O vacancy in a stack of monoclinic HfO₂(001) sandwiched between TiN(111) electrodes, 8.4 Å from the electrode's outer plane at interface 1, in the monoclinic HfO2, at a site bonded to 3 Hf, 6.3×10¹³ per cm²; r2SCAN (remark: one site in one model); charge state at the electrode's Fermi level 0.00 e; number of Bader electrons that the electrode gains from the defect 0.01; shortest distance across the vacancy, Hf-Hf 3.28 Å
O vacancy in a stack of monoclinic ZrO₂(010) sandwiched between TiN(001) electrodes, 7.2 Å from the electrode's outer plane at interface 1, in the monoclinic ZrO2, at a site bonded to 3 Zr, 9.2×10¹³ per cm²; HSE06 (remark: one site in one model); charge state at the electrode's Fermi level 0.00 e; number of Bader electrons that the electrode gains from the defect 0.01; shortest distance across the vacancy, Zr-Zr 3.29 Å
interstitial H in a stack of orthorhombic Hf0.5Zr0.5O2 between TiN(111) electrodes with 5.6 more O per nm², 8.1 Å from the electrode's outer plane at interface 1, in the orthorhombic Hf0.5Zr0.5O2, 6.3×10¹³ per cm²; r2SCAN (remark: one site in one model; the oxide holds a little charge at the Fermi level); charge state at the electrode's Fermi level -1 e
vacancy on an O site in an W(110)/a-HfO₂/W(110) stack enriched by 6.2 O atoms per square nanometre, 8.0 Å from the electrode's outer plane at interface 2, in the amorphous HfO2, at a site bonded to 3 Hf, 8.8×10¹³ per cm²; LAK (remark: one site in one model); charge state at the electrode's Fermi level 0.00 e; number of Bader electrons that the electrode gains from the defect -0.03
O-vacancy defect in a sandwich of Mo(110), amorphous Al₂O₃ and Mo(110), 5.7 Å from the electrode's outer plane at interface 2, in the amorphous Al2O3, at a site bonded to 2 Al, 8.9×10¹³ per cm²; r2SCAN (remark: one site in one model); charge state at the electrode's Fermi level 0.00 e; number of Bader electrons that the electrode gains from the defect 0.00; shortest distance across the vacancy, Al-Al 2.73 Å
oxygen vacancy in TaN(001)/a-HfO₂/TaN(001) stack with oxygen content raised by 4.8 atoms per nm², 7.9 Å from the electrode's outer plane at interface 1, in the amorphous HfO2, at a site bonded to 4 Hf, 8.0×10¹³ per cm²; r2SCAN (remark: one site in one model; only metastable here); charge state at the electrode's Fermi level 0.00 e; number of Bader electrons that the electrode gains from the defect -0.01; shortest distance across the vacancy, Hf-Hf 3.17 Å